CeYRh2P2 [Pc] was studied in optB88-vdW, where its density of states within about 0.4 eV of the Fermi level equals 1.650 states/eV per atom. Co1 Mn3 Si2 V2 [R3m] was studied in r2SCAN+rVV10, where its density of states within about 0.4 eV of the Fermi level equals 0.344 states/eV per atom. Within PBEsol, Au1 Mg2 Rh1 [P4/mmm] is found to have a density of states within about 0.4 eV of the Fermi level of 0.289 states/eV per atom. Within HSE06, a neutral Ge vacancy (site 2 of 5) in Ge7 Sn1 [C2/m] (cell size N_atoms = 32) is found to have a density of states within about 0.4 eV of the Fermi level of 0.140 states/eV per atom.